At the transition-state theory on optB88-vdW//r²SCAN+rVV10 level, the reaction C5H14NSi* + NH3 → SiMe3(NMe2) + NH2* at a full inhibitor layer of (dimethylamino)trimethylsilane (bound by SiMe3(NMe2) → SiC5H14N* + ½ H2; 2.0 per nm²) on bare W(110) (1.48 nm² cell, gas at 10 Pa) (remark: r2SCAN+rVV10 missed its lab check on layers' densities and losses) shows a decadic logarithm of the reverse reaction rate constant, k in s⁻¹, at 250 °C of -4.3, an Arrhenius activation energy of the gaseous product's desorption step, 250 °C of 0.88 eV, a lg(k_des/s⁻¹) for gaseous product desorption, T = 250 °C of 10.3 and a log10 of the reactive sticking coefficient at 250 °C of -12.0.
At the transition-state theory on rev-vdW-DF2//r²SCAN+rVV10 level, the reaction [C4H9S]* + MoCp2H2 → H* + [C4H9S]MoH(C5H5)2 (MoCp2H2 = bis(cyclopentadienyl)dihydridomolybdenum) at a full inhibitor layer of butanethiol (bound by BuSH → C4H9S* + ½ H2; 5.6 per nm²), less one molecule per cell, on clean (100) surface of TiN (1.78 nm² surface unit cell, gas-phase pressure of 10 Pa) (remark: not checked against measurements; a higher saddle may lie on the way; from a constrained structure, not a true saddle; other bonds change too; the reference layer relaxed to a lower form; with estimated vibrations) shows a decadic logarithm of the reverse reaction rate constant, k in s⁻¹, at 250 °C of 2.2.